DFT (PBEsol) gives Ga2AlAs3 [P3m1] (-1.5% biaxial strain in the (0001) plane) an atomic volume of 22.2 Å³/atom.
DFT (PBEsol) gives SnPbSi6 [R3m] an atomic volume of 23.6 Å³/atom.
PBE+U predicts that Eu3FeC3 [P6_3/m] has an atomic volume of 19.8 Å³/atom.
MEAM (force field) predicts that PtNi2 [I4/mmm] (-1.6% strain applied along the [110] axis) has an atomic volume of 12.5 Å³/atom.